Relaxed structures from a DFT study of interstitial C near the interface of SiO2 on 4H-SiC(11-20)

They can include metastable forms and reference structures, such as a clean host or a free molecule. Learned potentials proposed many of the starting structures, and made any amorphous part.

A periodic cell (C161H8O114Si212, charge +2), relaxed in HSE06:
495
Lattice="10.6618 10.0772 0 -10.6618 10.0772 0 0.455 0.5969 26.1351" pbc="T T T"
C -2.524 12.164 0.534
C 8.108 12.181 0.536
C -6.059 7.076 0.629
C -4.211 9.537 0.632
C 6.415 9.512 0.621
Si -7.847 10.225 0.624
C -7.82 12.146 0.591
C 2.837 12.163 0.595
Si 4.575 5.177 0.73
C 4.529 7.071 0.65
Si 6.337 7.613 0.668
C 1.049 9.593 0.75
Si -2.496 10.255 0.738
Si 2.896 10.271 0.665
Si 8.122 10.271 0.73
Si 4.586 15.269 0.727
C -0.6 17.298 0.747
Si 1.041 2.607 0.776
C 0.961 4.506 0.802
C -4.297 4.629 0.825
C -0.681 7.132 0.789
Si 1.081 7.648 0.812
Si -4.313 7.673 0.793
C -9.57 9.511 0.75
Si 1.038 12.739 0.779
Si -4.316 12.786 0.778
Si 6.345 12.803 0.775
C 0.942 14.617 0.787
C -4.32 14.659 0.829
Si -0.741 15.435 0.8
Si -0.711 5.257 0.884
Si 1.187 17.748 0.895
Si 0.136 0.16 2.23
Si -1.638 2.692 2.167
C 7.269 7.102 2.221
Si 3.705 7.71 2.239
C -6.969 9.614 2.194
C 3.683 9.619 2.211
C 9.02 9.653 2.239
Si -5.204 10.242 2.186
Si 5.473 10.225 2.176
Si -6.96 12.746 2.194
Si -1.638 12.807 2.153
Si 3.713 12.757 2.205
C 3.702 14.638 2.242
Si -1.61 17.844 2.24
C 0.128 2.045 2.267
C -1.64 4.583 2.318
C 3.687 4.561 2.25
Si 1.919 5.169 2.295
C -3.384 7.109 2.289
C 1.933 7.077 2.311
Si -6.926 7.717 2.258
Si -1.615 7.76 2.321
C -1.627 9.646 2.269
Si 0.112 10.281 2.302
C -5.191 12.12 2.268
C 0.135 12.138 2.262
C 5.473 12.122 2.259
C -1.629 14.693 2.277
Si 1.922 15.245 2.3
Si -3.409 15.296 2.32
Si -3.402 5.221 2.354
C 2.005 17.111 2.373
C -4.298 9.619 3.738
C 6.359 9.612 3.73
C -7.86 12.135 3.74
C 2.803 12.142 3.743
C -2.52 12.165 3.726
C 8.135 12.15 3.734
Si 1.022 2.676 3.8
C -4.311 4.567 3.828
C 1.027 4.567 3.821
Si -0.742 5.197 3.846
Si 4.582 5.199 3.793
C -6.042 7.1 3.782
C -0.737 7.102 3.819
C 4.597 7.1 3.762
Si -4.286 7.739 3.821
Si 1.036 7.721 3.831
Si 6.376 7.726 3.766
C -9.624 9.606 3.764
C 1.035 9.612 3.773
Si -7.853 10.243 3.754
Si -2.533 10.277 3.794
Si 2.811 10.253 3.771
Si 8.134 10.26 3.774
Si -4.306 12.764 3.797
Si 1.025 12.767 3.811
Si 6.359 12.752 3.799
C 1.026 14.642 3.821
C -4.309 14.651 3.82
Si -0.746 15.291 3.817
Si 4.583 15.279 3.8
C -0.738 17.19 3.782
Si 1.046 17.796 3.83
Si 0.14 0.166 5.313
C 0.134 2.059 5.325
Si -1.64 2.684 5.307
C -1.641 4.574 5.349
C 3.693 4.574 5.32
C -3.401 7.102 5.335
C 1.929 7.099 5.338
C 7.254 7.104 5.305
Si -6.962 7.726 5.32
Si 3.704 7.724 5.313
C -6.968 9.614 5.292
C -1.642 9.624 5.315
C 3.693 9.613 5.295
C 9.02 9.621 5.303
Si -5.197 10.25 5.302
Si 0.135 10.249 5.332
Si 5.47 10.243 5.296
C -5.193 12.139 5.319
C 0.134 12.137 5.326
C 5.467 12.135 5.319
Si -6.972 12.76 5.3
Si -1.64 12.774 5.304
Si 3.692 12.763 5.307
C -1.638 14.658 5.333
C 3.692 14.652 5.321
Si -3.415 15.286 5.345
C 1.927 17.176 5.349
Si -1.633 17.808 5.321
Si -3.414 5.204 5.359
Si 1.922 5.201 5.35
Si -1.634 7.733 5.352
Si 1.918 15.282 5.351
C -6.072 7.101 6.843
C 4.59 7.101 6.837
Si 6.364 7.727 6.847
C -9.638 9.616 6.847
C -4.307 9.616 6.836
C 6.355 9.615 6.831
Si -7.862 10.246 6.841
Si 2.803 10.246 6.846
Si 8.132 10.247 6.847
C -7.863 12.139 6.831
C -2.532 12.144 6.838
C 2.798 12.139 6.833
C 8.129 12.14 6.84
Si 1.022 2.685 6.868
C -4.307 4.573 6.873
C 1.028 4.575 6.872
Si -0.745 5.207 6.88
Si 4.585 5.206 6.861
C -0.739 7.104 6.865
Si -4.301 7.729 6.865
Si 1.035 7.726 6.874
C 1.027 9.615 6.852
Si -2.533 10.252 6.857
Si -4.309 12.766 6.863
Si 1.022 12.766 6.872
Si 6.353 12.761 6.865
C -4.304 14.654 6.867
C 1.026 14.652 6.872
Si -0.747 15.288 6.869
Si 4.583 15.284 6.865
C -0.745 17.183 6.851
Si 1.031 17.805 6.874
C 0.128 2.066 8.402
Si -1.646 2.688 8.392
C -1.638 4.577 8.397
C 3.694 4.574 8.388
Si -3.412 5.208 8.407
Si 1.921 5.207 8.41
C -3.406 7.103 8.386
C 1.926 7.103 8.395
C 7.254 7.104 8.376
Si -6.966 7.726 8.38
Si -1.633 7.73 8.401
Si 3.7 7.724 8.378
C -6.975 9.614 8.373
C -1.644 9.618 8.383
C 3.688 9.613 8.375
C 9.017 9.618 8.378
Si -5.201 10.248 8.383
Si 0.131 10.25 8.398
Si 5.463 10.245 8.381
C -5.201 12.141 8.391
C 0.128 12.142 8.403
C 5.46 12.139 8.392
Si -6.978 12.763 8.378
Si -1.646 12.769 8.39
Si 3.684 12.763 8.381
C -1.638 14.656 8.391
C 3.692 14.651 8.39
Si -3.412 15.287 8.401
Si 1.918 15.285 8.409
C 1.922 17.18 8.396
Si -1.635 17.807 8.39
Si 0.13 20.327 8.392
C -4.301 4.575 9.934
C 1.031 4.577 9.941
Si -0.742 5.209 9.929
Si 4.588 5.205 9.928
C -6.068 7.098 9.895
C -0.734 7.104 9.922
C 4.595 7.098 9.895
Si -4.295 7.728 9.919
Si 1.036 7.73 9.934
Si 6.368 7.728 9.914
C -9.648 9.622 9.925
C -4.314 9.618 9.914
C 1.016 9.621 9.928
C 6.348 9.617 9.913
Si -7.871 10.244 9.915
Si -2.539 10.249 9.922
Si 2.793 10.243 9.919
Si 8.123 10.248 9.918
C -7.874 12.136 9.897
C -2.542 12.143 9.92
C 2.788 12.135 9.899
C 8.12 12.142 9.921
Si -4.316 12.766 9.939
Si 6.345 12.764 9.941
C -4.3 14.654 9.931
C 1.03 14.654 9.94
Si -0.743 15.287 9.925
Si 4.586 15.282 9.929
C -0.737 17.182 9.916
Si 1.032 17.808 9.931
Si 1.015 2.69 9.951
Si 1.015 12.767 9.953
C -3.379 7.105 11.437
C 7.282 7.106 11.436
Si -6.958 7.715 11.423
Si 3.706 7.714 11.427
C -6.984 9.604 11.446
C -1.654 9.623 11.449
C 3.679 9.603 11.45
C 9.007 9.623 11.447
Si -5.221 10.254 11.45
Si -6.994 12.759 11.431
Si 3.668 12.758 11.433
C 0.11 2.082 11.504
Si -1.66 2.692 11.463
C -1.628 4.579 11.453
C 3.697 4.564 11.456
Si -3.404 5.208 11.466
Si 1.932 5.211 11.477
C 1.933 7.105 11.455
Si -1.609 7.736 11.46
Si 0.12 10.259 11.473
Si 5.442 10.252 11.453
C -5.218 12.145 11.473
C 5.444 12.144 11.476
C 0.11 12.158 11.507
Si -1.659 12.77 11.461
C 3.695 14.639 11.456
C -1.628 14.657 11.45
Si -3.404 15.286 11.464
Si 1.93 15.288 11.476
C 1.93 17.182 11.452
Si -1.611 17.814 11.456
Si 0.119 20.337 11.469
C -6.011 7.037 12.886
C 4.652 7.037 12.892
Si -4.279 7.742 12.944
Si 6.385 7.742 12.948
C -7.93 12.114 12.902
C 2.732 12.112 12.906
C -4.285 4.571 13.014
C 1.08 4.624 13.044
Si -0.712 5.233 12.968
Si 4.598 5.16 13.001
C -0.706 7.115 12.998
Si 1.075 7.746 13.008
C -4.358 9.632 12.976
C 0.999 9.621 13.002
C 6.304 9.632 12.98
Si -7.9 10.236 12.979
Si -2.58 10.229 12.981
Si 2.765 10.234 12.985
Si 8.082 10.229 12.98
C -2.579 12.126 12.987
C 8.083 12.126 12.99
Si -4.333 12.766 13.031
Si 6.329 12.765 13.034
C -4.283 14.649 13.012
C 1.08 14.7 13.043
Si 4.597 15.237 12.999
Si -0.712 15.31 12.965
C -0.708 17.192 12.993
Si 1.071 17.824 13.002
C 0.997 19.7 12.997
Si 1.015 2.727 13.056
Si 1.016 12.803 13.06
Si -1.685 2.734 14.437
Si -6.809 7.688 14.377
Si 3.861 7.686 14.39
Si -7.095 12.675 14.425
Si 3.567 12.675 14.428
Si -1.686 12.811 14.434
C -1.629 4.614 14.472
Si -3.38 5.304 14.491
C -3.403 7.164 14.487
C 2.078 7.211 14.525
C 7.262 7.163 14.493
Si -1.643 7.705 14.519
C -6.951 9.529 14.47
C 3.714 9.528 14.48
C -1.677 9.56 14.458
C 8.986 9.559 14.456
Si 0.032 10.22 14.502
Si 10.693 10.224 14.497
C -1.627 14.69 14.47
Si -3.378 15.381 14.491
C 2.073 17.289 14.516
Si -1.64 17.78 14.518
C 0.06 2.044 14.582
C 3.722 4.5 14.579
Si 1.992 5.331 14.591
Si -5.222 10.228 14.562
Si 5.444 10.226 14.572
C -5.308 12.124 14.554
C 0.059 12.118 14.586
C 5.355 12.123 14.56
C 3.721 14.578 14.577
Si 1.991 15.409 14.588
H -2.17 9.938 15.361
H 8.494 9.937 15.36
H -7.789 12.162 15.622
H 2.872 12.165 15.625
O -5.914 7.271 15.711
O 4.76 7.272 15.725
O -4.239 5.017 15.85
O 0.959 5.07 15.815
O -0.969 6.927 15.843
O -7.607 9.485 15.776
O -4.469 9.472 15.812
O 3.056 9.485 15.786
O 6.201 9.47 15.821
O -5.19 12.772 15.85
O -4.235 15.09 15.849
O 0.961 15.14 15.814
O -0.963 17.001 15.84
O 0.559 19.551 15.845
Si -0.647 5.321 15.904
Si -4.382 7.828 15.942
Si 1.783 8.416 15.949
O 0.558 9.467 15.851
O 5.471 12.776 15.854
Si -0.645 15.394 15.904
Si 1.781 18.496 15.936
O 0.342 2.444 15.965
Si 6.295 7.826 15.961
O -2.207 12.42 15.956
O 8.464 12.42 15.962
O 0.334 12.513 15.974
Si -5.675 14.358 15.976
Si 4.982 14.362 15.976
Si -0.962 2.817 16.927
Si -0.976 12.888 16.929
O -1.054 4.433 17.207
O -1.054 14.504 17.208
O 1.659 7.631 17.346
O 1.654 17.703 17.325
O 4.353 4.594 17.416
O -3.758 7.499 17.403
O 6.937 7.497 17.42
O 4.338 14.68 17.41
O -0.939 2.086 18.333
O -0.981 12.146 18.331
Si 1.701 7.8 18.944
Si -3.565 8.121 18.886
Si 7.152 8.126 18.906
Si 1.695 17.873 18.92
O -2.109 8.837 18.992
O 8.585 8.889 18.979
Si -6.122 14.348 18.975
Si 4.501 14.357 18.972
O 5.833 9.04 19.139
O -4.855 9.072 19.132
O -7.394 8.021 19.228
O 3.27 8.047 19.249
O 0.582 8.909 19.347
O -6.598 12.855 19.281
O 3.916 12.91 19.289
O 0.603 18.995 19.337
O 6.062 14.363 19.36
O -4.567 14.451 19.377
O -7.023 10.417 19.632
O 3.716 10.446 19.61
O 1.367 6.483 19.833
Si -6.301 9.021 19.846
Si 4.39 9.029 19.85
O 1.344 16.541 19.782
Si -1.333 2.124 19.891
O 3.682 5.277 19.875
Si -1.377 12.183 19.889
O 3.707 15.415 19.873
Si -0.873 9.196 19.985
Si -0.844 19.298 19.993
O -3.589 7.045 20.082
O 7.197 7.091 20.141
O 7.773 12.535 20.103
O -2.922 12.552 20.117
O 1.731 2.07 20.241
Si -7.356 11.833 20.238
Si 3.271 11.816 20.246
O 1.677 12.034 20.276
O -1.044 10.722 20.449
O 9.69 10.752 20.452
Si 6.854 13.74 20.618
Si -3.794 13.797 20.635
O -0.527 13.258 20.739
Si 2.411 15.797 20.748
O -0.505 3.209 20.751
Si 2.435 5.716 20.787
Si 0.985 3.012 21.313
O -2.988 4.862 21.309
Si 0.965 13.064 21.289
O -2.924 14.954 21.33
O 1.698 4.45 21.449
O -0.965 8.389 21.39
O -6.092 8.643 21.407
O 4.587 8.671 21.415
O 1.712 14.487 21.363
O -0.944 18.508 21.393
Si -3.635 6.317 21.511
Si -3.483 16.441 21.579
O 5.832 13.251 21.748
O -6.924 11.861 21.796
O 3.702 11.851 21.805
O -4.836 13.335 21.762
O 3.021 6.625 22
O 2.918 16.723 21.989
O -5.144 6.286 22.099
O 5.662 6.385 22.165
Si -6.333 7.356 22.35
Si 4.406 7.382 22.365
O -2.778 7.049 22.667
Si -5.656 12.306 22.66
Si 4.991 12.255 22.663
O -2.545 17.08 22.731
O 1.036 2.307 22.786
Si -1.78 8.298 22.751
O 1.016 12.441 22.795
Si -1.672 18.431 22.818
O -4.741 11.031 23.006
O 5.868 10.968 23.03
O -2.64 9.585 23.195
O 7.982 9.565 23.164
O -6.271 7.863 23.891
O 4.386 7.905 23.901
Si 7.174 10.717 23.941
Si -3.463 10.76 23.93
O 8.053 12.084 23.949
O -0.77 7.974 24.003
O -2.515 12.07 23.99
O -6.122 12.981 24.042
O 4.528 12.97 24.033
O -0.53 18.357 23.973
O -0.612 3.732 24.063
Si 0.876 13.283 24.15
O -0.609 13.889 24.09
Si 0.879 3.115 24.167
O 2.228 4.02 24.37
O 2.243 14.146 24.37
O -3.02 4.553 24.459
O 1.081 10.195 24.455
O -3.064 14.614 24.468
Si -1.994 3.25 24.759
Si -1.995 13.384 24.779
Si 3.647 3.66 25.13
Si 3.661 13.753 25.119
Si -6.69 8.35 25.358
Si 3.958 8.344 25.37
O -4.129 10.427 25.399
O 6.473 10.473 25.414
Si -0.351 19.051 25.41
O 4.319 5.088 25.549
O 7.432 7.399 25.478
Si -1.212 8.307 25.497
O -6.766 9.982 25.486
O 3.86 9.991 25.519
O 9.158 10.107 25.545
O 4.356 15.164 25.545
Si -2.894 15.861 25.522
O 0.981 20.018 25.543
O 0.778 2.439 25.642
Si -2.802 5.716 25.559
O -2.834 7.532 25.623
O 2.405 7.833 25.631
C 1.171 10.324 25.58
O 0.799 12.546 25.62
O -1.206 5.591 25.722
O -1.382 9.921 25.65
H -4.624 12.93 25.746
H 6.022 13.006 25.734
O -1.288 15.726 25.706
O 2.504 17.812 25.727
H 1.895 5.511 26.045
H 1.92 15.616 26.053

A periodic cell (C161H8O114Si212, charge +1, net moment 1 μB), relaxed in HSE06:
495
Lattice="10.6618 10.0772 0 -10.6618 10.0772 0 0.455 0.5969 26.1351" pbc="T T T"
C -2.547 12.189 0.54
C 8.106 12.187 0.543
C -4.213 9.514 0.607
C 6.42 9.517 0.624
Si -7.852 10.224 0.628
C -7.827 12.149 0.594
C 2.832 12.162 0.595
Si 4.576 5.179 0.74
C -6.1 7.075 0.659
C 4.547 7.068 0.67
Si -4.313 7.617 0.687
Si 6.347 7.619 0.678
C 1.096 9.561 0.738
Si -2.524 10.293 0.741
Si 2.866 10.261 0.657
Si 8.123 10.282 0.731
Si 4.579 15.265 0.738
Si 1.032 2.62 0.778
C 0.944 4.521 0.798
C -4.319 4.597 0.84
Si -0.739 5.294 0.835
C -0.623 7.176 0.785
C -9.576 9.512 0.756
Si 1.028 12.728 0.773
Si -4.327 12.8 0.783
Si 6.336 12.801 0.785
C 0.939 14.614 0.794
C -4.323 14.669 0.838
Si -0.739 15.434 0.804
C -0.607 17.299 0.751
Si 1.155 7.654 0.895
Si 1.18 17.747 0.902
Si 0.134 0.165 2.233
Si -1.64 2.71 2.158
C -3.391 7.103 2.244
C 7.274 7.104 2.232
C -6.974 9.613 2.197
C -1.634 9.649 2.248
C 3.687 9.616 2.216
C 9.02 9.656 2.242
Si -5.201 10.223 2.169
Si 5.467 10.225 2.178
Si -6.961 12.739 2.195
Si -1.637 12.806 2.151
Si 3.706 12.751 2.203
Si -1.609 17.847 2.245
C 0.124 2.05 2.27
C -1.637 4.602 2.301
C 3.686 4.551 2.255
Si -3.412 5.217 2.334
Si 1.916 5.158 2.302
Si -6.935 7.71 2.256
Si 3.728 7.711 2.26
Si -1.63 7.764 2.282
Si 0.126 10.251 2.257
C -5.194 12.11 2.266
C 0.131 12.123 2.26
C 5.465 12.112 2.269
C 3.69 14.63 2.252
C -1.629 14.694 2.283
Si 1.917 15.241 2.303
Si -3.407 15.298 2.325
C 1.977 7.051 2.368
C 1.992 17.108 2.381
C -4.297 9.613 3.73
C 6.363 9.612 3.735
C -7.863 12.133 3.744
C 2.798 12.135 3.746
C -2.522 12.162 3.726
C 8.135 12.157 3.733
Si 1.018 2.675 3.802
C -4.311 4.568 3.829
C 1.023 4.562 3.826
Si -0.746 5.203 3.83
Si 4.583 5.195 3.795
C -6.045 7.097 3.781
C -0.741 7.108 3.799
C 4.613 7.097 3.78
Si -4.282 7.73 3.785
Si 1.037 7.718 3.841
Si 6.385 7.728 3.775
C -9.626 9.606 3.768
C 1.033 9.606 3.767
Si -7.853 10.241 3.753
Si 2.809 10.246 3.766
Si -2.531 10.272 3.779
Si 8.134 10.266 3.772
Si -4.307 12.757 3.792
Si 1.02 12.756 3.804
Si 6.355 12.755 3.797
C -4.309 14.646 3.823
C 1.021 14.635 3.825
Si -0.746 15.289 3.819
Si 4.581 15.276 3.796
C -0.74 17.189 3.789
Si 1.042 17.795 3.832
Si 0.139 0.165 5.313
C 0.132 2.057 5.328
Si -1.642 2.688 5.303
C -1.64 4.576 5.343
C 3.692 4.571 5.323
C -3.403 7.101 5.319
C 7.258 7.102 5.314
Si -6.959 7.722 5.315
Si -1.636 7.731 5.334
Si 3.705 7.722 5.317
C -6.968 9.611 5.293
C -1.643 9.622 5.307
C 3.693 9.611 5.298
C 9.02 9.622 5.305
Si -5.195 10.243 5.292
Si 0.135 10.245 5.32
Si 5.469 10.242 5.294
C -5.194 12.134 5.318
C 0.132 12.133 5.327
C 5.466 12.134 5.322
Si -6.973 12.757 5.298
Si -1.641 12.77 5.3
Si 3.689 12.76 5.302
C 3.691 14.648 5.324
C -1.639 14.655 5.337
Si -3.415 15.283 5.346
Si 1.917 15.278 5.348
Si -1.632 17.808 5.323
Si -3.416 5.204 5.35
Si 1.92 5.199 5.35
C 1.929 7.096 5.351
C 1.927 17.173 5.352
C -6.072 7.099 6.843
C 4.591 7.098 6.844
Si 6.364 7.726 6.849
C -9.637 9.614 6.85
C -4.307 9.614 6.832
C 6.355 9.614 6.834
Si -7.86 10.243 6.839
Si -2.532 10.249 6.848
Si 2.802 10.244 6.844
Si 8.131 10.247 6.846
C -7.864 12.137 6.833
C -2.533 12.142 6.837
C 2.797 12.137 6.835
C 8.128 12.141 6.84
Si 1.021 2.683 6.867
C -4.306 4.573 6.872
C 1.027 4.573 6.875
Si -0.747 5.206 6.872
Si 4.584 5.204 6.861
C -0.741 7.103 6.859
Si -4.3 7.726 6.852
Si 1.034 7.725 6.876
C 1.025 9.614 6.85
Si -4.31 12.762 6.859
Si 1.021 12.762 6.868
Si 6.352 12.761 6.862
C 1.026 14.65 6.874
C -4.305 14.651 6.87
Si -0.747 15.286 6.868
Si 4.583 15.282 6.861
C -0.743 17.181 6.855
Si 1.033 17.803 6.873
C 0.128 2.064 8.404
Si -1.646 2.688 8.388
C -1.638 4.577 8.395
C 3.693 4.573 8.391
Si -3.412 5.207 8.402
Si 1.92 5.205 8.409
C -3.406 7.102 8.381
C 1.925 7.101 8.4
C 7.255 7.102 8.38
Si -6.964 7.724 8.377
Si -1.634 7.728 8.393
Si 3.7 7.723 8.379
C -6.974 9.612 8.373
C -1.644 9.617 8.38
C 3.688 9.612 8.376
C 9.017 9.617 8.379
Si -5.2 10.245 8.377
Si 0.131 10.248 8.393
Si 5.463 10.245 8.379
C -5.201 12.139 8.391
C 0.128 12.141 8.403
C 5.46 12.138 8.393
Si -6.978 12.761 8.376
Si -1.646 12.767 8.387
Si 3.684 12.761 8.378
C 3.692 14.65 8.391
C -1.638 14.654 8.392
Si -3.412 15.285 8.4
Si 1.919 15.283 8.407
C 1.924 17.179 8.398
Si -1.633 17.806 8.389
Si 0.131 20.325 8.391
C -4.3 4.575 9.934
C 1.031 4.576 9.942
Si -0.742 5.208 9.925
Si 4.588 5.204 9.927
C -6.067 7.097 9.896
C -0.735 7.103 9.919
C 4.595 7.097 9.898
Si -4.293 7.727 9.914
Si 1.035 7.729 9.933
Si 6.369 7.727 9.915
C -9.647 9.621 9.927
C -4.314 9.617 9.912
C 1.015 9.621 9.928
C 6.348 9.617 9.915
Si -7.87 10.243 9.914
Si -2.538 10.248 9.917
Si 2.793 10.242 9.917
Si 8.124 10.247 9.917
C -7.874 12.135 9.899
C -2.542 12.142 9.919
C 2.788 12.134 9.9
C 8.12 12.142 9.922
Si -4.317 12.764 9.936
Si 6.345 12.764 9.938
C -4.3 14.653 9.933
C 1.031 14.653 9.941
Si -0.743 15.286 9.923
Si 4.587 15.281 9.927
C -0.736 17.181 9.918
Si 1.034 17.807 9.931
Si 1.015 2.689 9.95
Si 1.015 12.766 9.95
C -3.378 7.105 11.437
C 7.283 7.105 11.438
Si -6.956 7.714 11.423
Si 3.707 7.713 11.427
C -6.983 9.604 11.447
C -1.653 9.623 11.447
C 9.008 9.623 11.448
Si -5.22 10.253 11.448
Si -6.993 12.758 11.43
Si 3.668 12.757 11.432
C 0.111 2.081 11.506
Si -1.659 2.692 11.46
C -1.627 4.579 11.453
C 3.697 4.563 11.457
Si -3.403 5.208 11.464
Si 1.932 5.211 11.477
C 1.933 7.104 11.457
Si -1.609 7.736 11.457
C 3.679 9.603 11.45
Si 0.121 10.259 11.47
Si 5.443 10.252 11.451
C -5.218 12.145 11.474
C 5.444 12.144 11.476
C 0.111 12.158 11.506
Si -1.659 12.769 11.458
C 3.697 14.639 11.456
C -1.627 14.657 11.451
Si -3.403 15.286 11.463
Si 1.931 15.288 11.475
C 1.932 17.181 11.454
Si -1.61 17.813 11.456
Si 0.12 20.337 11.469
C -6.01 7.037 12.888
C 4.652 7.037 12.894
Si -4.277 7.742 12.944
Si 6.385 7.742 12.949
C -7.929 12.114 12.904
C 2.733 12.113 12.906
C -4.284 4.571 13.013
C 1.081 4.624 13.045
Si -0.711 5.233 12.966
Si 4.599 5.16 13.001
C -0.705 7.115 12.996
Si 1.076 7.746 13.008
C -4.357 9.632 12.976
C 0.999 9.622 13.001
C 6.304 9.632 12.98
Si -7.898 10.235 12.979
Si -2.579 10.229 12.978
Si 2.765 10.234 12.984
Si 8.083 10.229 12.98
C -2.579 12.126 12.985
C 8.083 12.126 12.989
Si -4.333 12.766 13.03
Si 6.329 12.765 13.032
C -4.283 14.649 13.013
C 1.081 14.7 13.043
Si 4.598 15.237 12.999
Si -0.711 15.31 12.964
C -0.706 17.192 12.994
Si 1.074 17.823 13.003
C 0.999 19.7 12.999
Si 1.016 2.726 13.057
Si 1.016 12.803 13.057
Si -1.685 2.735 14.435
Si -6.805 7.688 14.382
Si 3.861 7.687 14.391
Si -7.094 12.675 14.426
Si 3.568 12.675 14.427
Si -1.686 12.812 14.43
C -1.627 4.615 14.47
Si -3.379 5.305 14.49
C -3.401 7.165 14.49
C 2.078 7.212 14.528
C 7.263 7.164 14.494
Si -1.642 7.705 14.518
C -6.948 9.529 14.472
C 3.714 9.528 14.48
C -1.676 9.56 14.457
C 8.987 9.56 14.457
Si 0.033 10.221 14.5
Si 10.695 10.223 14.498
C -1.626 14.691 14.469
Si -3.377 15.382 14.49
C 2.076 17.289 14.519
Si -1.639 17.781 14.518
C 0.059 2.044 14.584
C 3.723 4.501 14.58
Si 1.993 5.332 14.591
Si -5.22 10.228 14.563
Si 5.444 10.226 14.57
C -5.307 12.124 14.555
C 0.059 12.119 14.583
C 5.356 12.123 14.558
C 3.723 14.578 14.578
Si 1.993 15.409 14.589
H -2.169 9.938 15.359
H 8.495 9.937 15.36
H -7.787 12.164 15.624
H 2.874 12.165 15.625
O -5.908 7.273 15.716
O 4.761 7.274 15.726
O -4.236 5.016 15.849
O 0.96 5.068 15.816
O -0.965 6.928 15.841
O -7.605 9.487 15.777
O -4.465 9.474 15.814
O 0.56 9.47 15.849
O 3.057 9.485 15.787
O 6.201 9.472 15.821
O -4.233 15.09 15.849
O 0.961 15.142 15.815
O -0.962 17.002 15.84
O 0.56 19.55 15.847
Si -0.646 5.321 15.902
O -5.189 12.773 15.851
O 5.473 12.775 15.852
Si -0.644 15.395 15.902
Si 1.784 18.496 15.941
O 0.337 2.443 15.97
Si -4.376 7.83 15.951
Si 6.295 7.828 15.963
Si 1.784 8.417 15.952
O -2.209 12.422 15.951
O 8.459 12.423 15.958
O 0.333 12.516 15.97
Si -5.674 14.36 15.977
Si 4.985 14.361 15.977
Si -0.97 2.818 16.929
Si -0.977 12.89 16.925
O -1.056 4.435 17.206
O -1.057 14.506 17.205
O 1.66 17.708 17.332
O 4.354 4.602 17.415
O -3.746 7.505 17.412
O 6.936 7.504 17.423
O 1.658 7.638 17.351
O 4.345 14.678 17.412
O -0.961 2.089 18.334
O -0.983 12.148 18.325
Si 1.7 7.817 18.95
Si -3.544 8.128 18.899
Si 7.151 8.132 18.912
Si 1.702 17.888 18.929
O -2.098 8.864 18.99
O 8.585 8.894 18.983
Si -6.126 14.367 18.978
Si 4.517 14.369 18.977
O 5.834 9.046 19.146
O -4.842 9.068 19.142
O -7.39 8.055 19.23
O 3.268 8.07 19.25
O 0.585 8.928 19.348
O -6.639 12.89 19.289
O 3.925 12.928 19.307
O 0.601 19.004 19.335
O -4.57 14.447 19.375
O 6.08 14.377 19.356
O -6.981 10.445 19.64
O 3.733 10.465 19.617
O 1.369 6.5 19.839
O 1.364 16.559 19.797
Si -1.341 2.131 19.897
O 3.695 5.319 19.867
Si -6.286 9.036 19.86
Si 4.391 9.042 19.862
Si -1.367 12.206 19.886
O 3.73 15.444 19.864
Si -0.867 9.221 19.995
Si -0.844 19.305 19.998
O -3.541 7.061 20.103
O 7.195 7.094 20.142
O 7.767 12.54 20.122
O -2.913 12.568 20.117
O 1.716 2.046 20.254
Si -7.363 11.846 20.25
Si 3.279 11.83 20.261
O 1.685 12.044 20.278
O -1.028 10.75 20.452
O 9.687 10.759 20.454
Si -3.795 13.804 20.639
Si 6.856 13.757 20.63
O -0.504 3.221 20.739
O -0.51 13.294 20.71
Si 2.44 5.729 20.786
Si 2.438 15.808 20.754
Si 0.981 3.014 21.314
O -2.969 4.868 21.316
Si 0.971 13.082 21.287
O -2.929 14.963 21.334
O 1.715 4.444 21.423
O -0.962 8.424 21.397
O -6.085 8.657 21.419
O 4.582 8.676 21.424
O 1.74 14.493 21.354
O -0.938 18.513 21.395
Si -3.578 6.337 21.54
Si -3.486 16.45 21.585
O 5.814 13.283 21.746
O -6.94 11.889 21.807
O 3.708 11.857 21.817
O -4.84 13.336 21.758
O 3.019 6.629 22.009
O 2.957 16.72 21.995
O -5.088 6.329 22.124
O 5.658 6.392 22.165
Si -6.304 7.37 22.37
Si 4.403 7.388 22.379
O -2.679 7.035 22.684
Si -5.66 12.313 22.668
Si 4.996 12.274 22.674
O -2.55 17.099 22.73
O 1.015 2.328 22.792
Si -1.753 8.334 22.782
O 0.993 12.457 22.785
Si -1.67 18.446 22.823
O -4.757 11.03 22.998
O 5.892 10.998 23.027
O -2.651 9.604 23.177
O 7.995 9.588 23.158
O -6.277 7.873 23.905
O 4.388 7.899 23.915
Si 7.194 10.743 23.947
Si -3.475 10.769 23.928
O -0.658 8.111 23.98
O -2.557 12.104 23.967
O 8.076 12.105 23.959
O -6.119 12.996 24.046
O 4.531 12.986 24.04
O -0.529 18.363 23.977
O -0.616 3.769 24.081
O -0.626 13.89 24.079
Si 0.865 3.136 24.177
Si 0.859 13.27 24.163
O 2.227 4.026 24.37
O 1.443 10.287 24.407
O 2.233 14.131 24.368
O -3.054 4.562 24.469
O -3.074 14.636 24.468
Si -2.01 3.296 24.774
Si -2.011 13.395 24.774
Si 3.644 3.666 25.138
Si 3.651 13.754 25.128
Si -6.701 8.34 25.38
Si 3.982 8.344 25.393
Si -0.551 8.75 25.426
O -4.147 10.465 25.394
O 6.49 10.475 25.412
Si -0.354 19.054 25.417
Si -2.876 5.779 25.544
O -3.146 7.42 25.512
O 7.44 7.408 25.485
O -6.777 9.977 25.493
C 1.099 10.026 25.507
O 3.908 9.982 25.538
O 9.156 10.109 25.548
Si -2.895 15.869 25.532
O 0.773 2.447 25.645
O 4.317 5.093 25.558
O -1.391 10.114 25.577
O 0.763 12.56 25.631
O 4.335 15.168 25.553
O 0.974 20.025 25.55
O -1.267 5.631 25.719
O 2.448 7.798 25.692
H -4.637 12.958 25.749
O -1.29 15.726 25.712
O 2.479 17.815 25.722
H 6.017 12.973 25.751
H 1.904 5.518 26.051
H 1.918 15.612 26.06
